According to r2SCAN, the (120) surface plane of AgCu2PS4 (Pmn21, no. 31) has a γ_surf of 0.22 J/m2. At the r2SCAN level, In2Ga4O9 (C2/m, no. 12) (temperature: 300) shows a lattice thermal conductivity along the most conductive direction at room temperature (BTE, r2SCAN) of 14.94 W/m-K, a r2SCAN-BTE orientationally averaged lattice thermal conductivity at room temperature in the isotopically pure limit of 11.80 W/m-K, a four-phonon contribution to the total scattering rate of heat-carrying phonons at room temperature (BTE, r2SCAN) of 4.2 %, a phonon MFP at 50% of cumulative κL at room temperature from the Boltzmann transport equation with r2SCAN of 100.1 nm, an aa component of the lattice thermal conductivity tensor at room temperature (BTE with r2SCAN force constants) of 9.13 W/m-K and a r2SCAN lattice thermal conductivity κL in the b direction at room temperature from the phonon Boltzmann equation of 14.94 W/m-K. According to r2SCAN+DMFT at 600 K, paramagnetic, Ag2CuRuO4 (P2/m, no. 10) (double counting: following, kelvin: 600) has a DMFT bandgap Eg in the PM phase of 0.0 eV, a largest PM-state long-lived site magnetic moment along one axis calculated with DMFT of 1.62 μ_B and a largest single-axis instantaneous local moment from dynamical mean-field theory of 2.00 μ_B. At the Boltzmann equation in r2SCAN level, LiNd6O4(BO3)3F2 (C2/c, no. 15) shows a mean relative phonon linewidth at room temperature (BTE, r2SCAN) of 8.37 %. At the r2SCAN+rVV10 level, Al10Si2O19 (Pm, no. 6) shows a cell volume per atom of 11.1 Å^3/atom. At the r2SCAN level, CaNiIn4 (Cmcm, no. 63) shows a phonon contribution to the resistivity at room temperature along the best-conducting axis of 9.64 micro-ohm cm. According to Boltzmann equation in r2SCAN+rVV10, with Se's mass set to 127.6, Cd3SeS2 (Fdd2) (temperature: 300, mass of: Se, mass: 127.6) has a directionally averaged κL at room temperature from the r2SCAN phonon BTE with one element's mass altered of 3.15 W/m-K, a lattice thermal conductivity along the most conductive direction at room temperature (BTE, r2SCAN, atomic mass of one element changed) of 3.31 W/m-K, a κ_lat along the lowest-conductivity axis (T = 300 K, BTE, r²SCAN, mass of one atomic species changed) of 3.02 W/m-K, a κ_lat anisotropy ratio (max/min) at room temperature from the r2SCAN phonon BTE with mass substitution on a single element of 1.10, a mean phonon thermal conductivity of the isotopically pure crystal at room temperature from the Boltzmann transport equation in r2SCAN, with the mass of one element altered of 3.18 W/m-K and a mean fractional linewidth ⟨Γ/ω⟩ at room temperature from the phonon BTE (r2SCAN, one element assigned a different mass) of 1.68 %. According to r2SCAN, Li2Zn3F8 (P4332) (temperature: 300) has a lattice thermal conductivity along the most conductive direction at room temperature (BTE, r2SCAN) of 2.70 W/m-K, a r2SCAN-BTE orientationally averaged lattice thermal conductivity at room temperature in the isotopically pure limit of 2.71 W/m-K, a four-phonon contribution to the total scattering rate of heat-carrying phonons at room temperature (BTE, r2SCAN) of 8.5 %, a phonon MFP at 50% of cumulative κL at room temperature from the Boltzmann transport equation with r2SCAN of 44.6 nm, an aa component of the lattice thermal conductivity tensor at room temperature (BTE with r2SCAN force constants) of 2.70 W/m-K and a r2SCAN lattice thermal conductivity κL in the b direction at room temperature from the phonon Boltzmann equation of 2.70 W/m-K.